Simulation summary

compound & space group & case & method & remark & greatest distance moved by any host atom [Å] \\
\hline
CoLaPoO$_6$ & P312 & neutral La self-interstitial (La$_{\mathrm{i}}$), 27-atom supercell & r²SCAN & - & 0.473 \\
RbMgIrCl6 & P312 & neutral Rb interstitial, 27-atom cell & r²SCAN & - & 0.307 \\
VCo$_2$Ga$_3$ intermetallic & P4/mmm & neutral Co on the vanadium site (Co$_{\mathrm{V}}$), 24-atom supercell & r²SCAN & doubtful & 0.051 \\
Ta$_2$Nb intermetallic & I4/mmm & neutral interstitial O (O$_{\mathrm{i}}$), 27-atom supercell & r²SCAN & - & 0.371 \\